r2SCAN+rVV10 gives monoclinic Na2CePrSe4 (sodium cerium praseodymium selenide) (P2/m) an effective mass of electrons of 0.71 m0.